DFT results

trigonal ordered In2.5Al0.5BN4 (P3m1, no. 156), at 3 GPa by DFT (r2SCAN) -> volume per atom 12.4 Å³/atom
monoclinic C6H14N8NiO2 (P21/c, no. 14) by rev-vdW-DF2 -> effective mass of electrons 1.55 m0